interstitial H near the interface of SiO2 on the polar faces of 4H-SiC, interface 2, 4H-SiC(000-1) (C face) against a-SiO2, site 3.1 Å into the SiO2, nearest neighbours 1 O for charge +1 and 1 O for charge -1 by HSE (remark: one site in one model; its rebonding leaves an atom further out short of a bond; the H stays a proton, with its electrons on the stack's own atoms; this method missed its lab check) -> thermodynamic charge-state transition energy (+1/0) measured from the valence band top of 4H-SiC 0.19 eV, +1/0 charge-transition level with respect to the 4H-SiC CBM, positive below it 2.95 eV, defect level (+1/0) above EV of a-SiO2 2.42 eV, separation between the amorphous SiO2 conduction-band edge and the +1/0 trap level, EC − Et 5.05 eV, thermodynamic charge-state transition energy (0/-1) measured from the valence band top of 4H-SiC 1.93 eV, 0/-1 charge-transition level with respect to the 4H-SiC CBM, positive below it 1.20 eV